First-principles data

triclinic Y$_{3}$NCl$_{6}$ (P$\bar{1}$, No. 2)
functional: r2SCAN+rVV10
crystallographic density D$_{x}$: 3.39 g/cc
signed distance to the hull of all other phases (positive above): 20 meV/atom
cohesion energy: 5.15 eV atom⁻¹

orthorhombic Mn$_{2}$O$_{3}$ (Pbcn, No. 60)
functional: r2SCAN+U
crystallographic density D$_{x}$: 5.22 g/cc
signed distance to the hull of all other phases (positive above): 61 meV/atom
observed: Mn2O3 (cubic, Ia-3): density 4.81 g/cm³

hexagonal WReB$_{4}$ (P$\bar{6}$m2, No. 187)
functional: r2SCAN
crystallographic density D$_{x}$: 12.31 g/cc
cohesion energy: 7.11 eV atom⁻¹
DOS(E$_{F}$): 0.26 per eV per atom

rhombohedral ordered Na$_{0.8}$Li$_{0.2}$F (R$\bar{3}$m, No. 166)
functional: r2SCAN
crystallographic density D$_{x}$: 2.85 g/cc
signed distance to the hull of all other phases (positive above): 26 meV/atom
cohesion energy: 4.00 eV atom⁻¹

tetragonal K$_{2}$BaSnTe$_{4}$ (I$\bar{4}$2m, No. 121)
functional: r2SCAN
crystallographic density D$_{x}$: 4.59 g/cc
signed distance to the hull of all other phases (positive above): 5 meV/atom
cohesion energy: 3.17 eV atom⁻¹
observed: K2BaSnTe4 (cubic): density 4.745 g/cm³ (single crystal, calculated from X-ray cell)

tetragonal NdIrSi$_{3}$ (I4mm, No. 107)
functional: PBE
crystallographic density D$_{x}$: 7.81 g/cc
signed distance to the hull of all other phases (positive above): -47 meV/atom
DOS(E$_{F}$): 0.30 per eV per atom

tetragonal LiGaS$_{2}$ (I$\bar{4}$2d, No. 122)
functional: r2SCAN
crystallographic density D$_{x}$: 2.93 g/cc
signed distance to the hull of all other phases (positive above): -116 meV/atom
cohesion energy: 3.77 eV atom⁻¹
observed: LiGaS2 (Pna21): density 2.94 g/cm³ (calculated X-ray density)

rhombohedral BiCu$_{3}$S$_{3}$ (R3c, No. 161)
functional: r2SCAN
crystallographic density D$_{x}$: 6.13 g/cc
signed distance to the hull of all other phases (positive above): 20 meV/atom
cohesion energy: 3.54 eV atom⁻¹
observed: BiCu3S3 (phase not stated): density 5.9 g/cm³ (synthetic, fused; specific gravity)

Fe3O2(PO4)(OH) (P1)
functional: r2SCAN+U+rVV10
crystallographic density D$_{x}$: 4.03 g/cc
signed distance to the hull of all other phases (positive above): 61 meV/atom

tetragonal Cd$_{4}$BeSe$_{5}$ (I$\bar{4}$, No. 82)
functional: r2SCAN+rVV10
crystallographic density D$_{x}$: 5.54 g/cc
signed distance to the hull of all other phases (positive above): 15 meV/atom
cohesion energy: 3.03 eV atom⁻¹

rhombohedral Fe$_{3}$NiSi$_{4}$ (R3, No. 146)
functional: r2SCAN
crystallographic density D$_{x}$: 6.50 g/cc
signed distance to the hull of all other phases (positive above): -16 meV/atom
cohesion energy: 5.01 eV atom⁻¹
DOS(E$_{F}$): 0.18 per eV per atom

Cs2NiO3 (Cmcm)
functional: r2SCAN+rVV10
crystallographic density D$_{x}$: 4.79 g/cc
signed distance to the hull of all other phases (positive above): 69 meV/atom
cohesion energy: 3.77 eV atom⁻¹

CuZnGa4S8 (P1)
functional: r2SCAN
crystallographic density D$_{x}$: 3.81 g/cc
cohesion energy: 3.63 eV atom⁻¹

hexagonal GeAs (P6$_{3}$mc, No. 186)
functional: r2SCAN+D4
crystallographic density D$_{x}$: 5.13 g/cc
signed distance to the hull of all other phases (positive above): 111 meV/atom
observed: GeAs (tetragonal high-pressure phase (distorted NaCl), quenched, I4mm): density 6.1 g/cm³ (X-ray density)

tetragonal FeF$_{2}$ (I$\bar{4}$2d, No. 122)
functional: r2SCAN+U
crystallographic density D$_{x}$: 3.46 g/cc
signed distance to the hull of all other phases (positive above): 258 meV/atom
observed: FeF2 (rutile, P42/mnm): density 4.28 g/cm³

orthorhombic Th$_{2}$SbN$_{2}$ (Cmce, No. 64)
functional: PBE
crystallographic density D$_{x}$: 8.76 g/cc
signed distance to the hull of all other phases (positive above): -182 meV/atom
cohesion energy: 6.69 eV atom⁻¹
observed: Th2SbN2 ((Na0.25Bi0.75)2O2Cl type, I4/mmm): density 9.17 g/cm³ (X-ray density)